Calculations on NaSn5 (space group P-421m) with r2SCAN meta-GGA yield a density of 5.68 g/cm³, an energy above competing phases of 20 meV/atom, a cohesive energy of 2.97 eV/atom and a states at Fermi level of 0.16 per eV per atom.
Calculations on WMo$_3$Se$_2$S$_6$ (space group No. 187) with HSE06 hybrid DFT yield a calculated band gap of 1.04 eV.
With r2SCAN meta-GGA, we obtain for BaSnO$_2$ (space group No. 15) a net moment of 0.00 μB/atom.
With r2SCAN meta-GGA, we obtain for CaYAgS$_3$ (space group No. 160) an energy of formation of -1.83 eV/atom.
Calculations on Re$_3$Tc (space group No. 194) with DFT-LDA yield a net moment of 0.00 μB/atom.
Calculations on D03 YMg$_3$ with phonons alone in r2SCAN, at 300 K yield a mean free path of electrons at 300 K in r2SCAN of 11.8 nm.
With DFT (PBEsol), we obtain for LaIrC (space group No. 131) a phonon-limited resistivity at 300 K of 12.9 μΩ cm.
Calculations on CuGa$_2$Si$_2$As$_5$ (space group No. 5) with r2SCAN, averaged at 300 K yield a mean hole mass of 0.29 mₑ.
Calculations on beta-silicon nitride with DD-r2SCANH yield an excess of the least direct gap over the band gap by DD-r2SCANH of 0.24 eV.
With HSE06 hybrid DFT, we obtain for LiSr$_2$CuH$_6$ (space group No. 225) a calculated band gap of 1.29 eV.
With r2SCAN+rVV10, we obtain for NbOI$_2$ (niobium oxide diiodide) (space group No. 5) an electron mass in the lightest direction of 0.47 mₑ, an electron mass in the heaviest direction of 11.64 mₑ, a density-of-states mass of the electrons of 2.07 mₑ, an electrons' distance to the next band at their edge of 0.53 eV, an electrons' least distance to the next band, among the states near their edge of 0.24 eV and a hole mass in the lightest direction of 1.16 mₑ.
Calculations on Sr$_4$Cu$_3$Ga (space group No. 187) with DFT (PBEsol) yield a volume of 30.9 Å³/atom.